orthorhombic Fr<sub>9</sub>SbAs<sub>2</sub> (space group No. 71)
functional: HSE06
E<sub>form</sub>: -0.20 eV/atom

orthorhombic Mn<sub>2</sub>ScB<sub>6</sub> (space group No. 71)
functional: BLYP
remark: doubtful: it includes the strain energy of another functional's geometry
E<sub>form</sub>: -0.46 eV/atom

orthorhombic NiCo<sub>3</sub>Ti<sub>2</sub>Si<sub>4</sub> (space group No. 21)
functional: MS1
remark: doubtful: it includes the strain energy of another functional's geometry
E<sub>form</sub>: -0.55 eV/atom

La2Rh4FeAs3 (space group P-4m2)
functional: PET-OMat-S (machine-learned potential)
E<sub>form</sub>: -0.84 eV/atom

monoclinic Y<sub>4</sub>PSe<sub>2</sub>Te (space group No. 10)
functional: WC
E<sub>form</sub>: -1.74 eV/atom

tetragonal SrK<sub>2</sub>Sb<sub>2</sub>O<sub>7</sub> (space group No. 139)
functional: optB88-vdW
E<sub>form</sub>: -1.99 eV/atom

tetragonal Al<sub>3</sub>Cu<sub>8</sub>CoTi<sub>4</sub> (space group No. 123)
functional: HSE06
remark: doubtful: it includes the strain energy of another functional's geometry
E<sub>form</sub>: -0.13 eV/atom

orthorhombic TaGaO<sub>4</sub> (space group No. 44)
functional: HSE06
E<sub>form</sub>: -2.47 eV/atom

cubic Cr<sub>3</sub>NbC<sub>4</sub> (space group No. 221)
functional: SCAN+rVV10
remark: doubtful
E<sub>form</sub>: -0.01 eV/atom

monoclinic GaAlSSe<sub>2</sub> (space group No. 9)
functional: PET-OMAD-S (machine-learned potential)
E<sub>form</sub>: -0.73 eV/atom

cubic ZrCs<sub>2</sub>I<sub>6</sub> (space group No. 225)
functional: MS-B86bl
E<sub>form</sub>: -1.33 eV/atom

tetragonal AuAgIr<sub>4</sub>Y<sub>6</sub> (space group No. 139)
functional: rev-vdW-DF2
remark: doubtful: it includes the strain energy of another functional's geometry
E<sub>form</sub>: -0.76 eV/atom

trigonal PbIn<sub>6</sub>Sr<sub>2</sub> (space group No. 164)
functional: MACE-MPA-0 (machine-learned potential)
E<sub>form</sub>: -0.28 eV/atom

rhombohedral Y<sub>4</sub>La (space group No. 166)
functional: MS-PBEl
E<sub>form</sub>: 0.03 eV/atom

tetragonal AlGaCo (space group No. 131)
functional: r2SCAN
E<sub>form</sub>: -0.32 eV/atom

Ba2PbS3 (space group P-3m1), P-3m1 order with 17% unlike pairs
functional: r2SCAN
E<sub>form</sub>: -1.83 eV/atom

SmCoSi (space group P4/nmm)
functional: PBEsol
E<sub>form</sub>: -0.68 eV/atom

hexagonal PdZr<sub>3</sub>Hf<sub>3</sub>Sb<sub>2</sub> (space group No. 189)
functional: PET-OMAD-S (machine-learned potential)
E<sub>form</sub>: -0.63 eV/atom

rhombohedral ordered In<sub>0.5</sub>Ga<sub>0.5</sub>Sb<sub>0.75</sub>As<sub>0.25</sub> (space group No. 160)
functional: PBEsol
E<sub>form</sub>: -0.08 eV/atom

monoclinic ordered ZnS<sub>0.5</sub>Se<sub>0.5</sub> (space group No. 8), 44% unlike-species pairs, Cm ordering
functional: SCAN
remark: doubtful: it includes the strain energy of another functional's geometry
E<sub>form</sub>: -0.87 eV/atom

orthorhombic ordered Sr<sub>2</sub>Au<sub>3</sub>Al<sub>0.5</sub>Ga<sub>0.5</sub> (space group No. 42)
functional: PET-OMAD-S (machine-learned potential)
E<sub>form</sub>: -0.66 eV/atom

monoclinic HfSn<sub>2</sub>Br<sub>8</sub> (space group No. 12)
functional: vdW-DF2
remark: doubtful: it includes the strain energy of another functional's geometry
E<sub>form</sub>: -1.40 eV/atom

monoclinic ordered Ba<sub>0.5</sub>Sr<sub>0.5</sub>PbTe<sub>2</sub> (space group No. 10)
functional: PET-MAD-S 1.6 (machine-learned potential)
E<sub>form</sub>: -1.28 eV/atom

rhombohedral SnZnCl<sub>6</sub> (space group No. 148)
functional: PET-MAD-S 1.6 (machine-learned potential)
E<sub>form</sub>: -1.14 eV/atom

orthorhombic Co<sub>4</sub>Hf<sub>3</sub>Ge<sub>4</sub> (space group No. 71)
functional: r2SCAN
E<sub>form</sub>: -0.53 eV/atom

Ta7Ge (space group Pm-3)
functional: r2SCAN+rVV10
E<sub>form</sub>: -0.13 eV/atom

trigonal NaCsFrSb (space group No. 164)
functional: HSE06
E<sub>form</sub>: -0.43 eV/atom

monoclinic Ge<sub>2</sub>ZrSnO<sub>6</sub> (space group No. 6)
functional: r2SCAN
E<sub>form</sub>: -1.98 eV/atom

tetragonal Bi<sub>3</sub>Cu<sub>3</sub>Ag (space group No. 107)
functional: HSE06
E<sub>form</sub>: 0.13 eV/atom

tetragonal Ca<sub>4</sub>SbAsBr<sub>2</sub> (space group No. 119)
functional: r2SCAN
E<sub>form</sub>: -1.76 eV/atom

2H-SiC (space group No. 186), initially wurtzite
functional: r2SCAN
E<sub>form</sub>: -0.35 eV/atom
experiment: SiC (β, cubic, F-43m): formation enthalpy = -65.3 kJ/mol (298 K)

orthorhombic PdK<sub>2</sub>F<sub>3</sub>Br (space group No. 38)
functional: LDA
remark: doubtful: it includes the strain energy of another functional's geometry
E<sub>form</sub>: -2.11 eV/atom